Calculated properties

When the reaction [C2H3O2]* + Ru(EtCp)(NC4H4) → EtCp* + [C2H3O2]Ru(NC4H4) (Ru(EtCp)(NC4H4) = (ethylcyclopentadienyl)(pyrrolyl)ruthenium) at a full inhibitor layer of acetic acid (bound by AcOH + OH* → C2H3O2* + H2O; 3.4 per nm²), less one molecule per cell, on non-crystalline SiO2 with 4.1 surface OH groups per square nanometer (A = 1.45 nm², P = 10 Pa) is calculated with transition-state theory on rev-vdW-DF2//r2SCAN+rVV10 (remark: not checked against measurements; from a constrained structure, not a true saddle; one patch of a glass that a learned potential made; the slab has a lower form; with estimated vibrations), the log10 of the net rate per site in s⁻¹, ignoring competing reactions (150 °C) is -32.0, the log10 of the net rate per site in s⁻¹, ignoring competing reactions (250 °C) is -26.3 and the log10 of the net rate per site in s⁻¹, ignoring competing reactions (350 °C) is -22.4.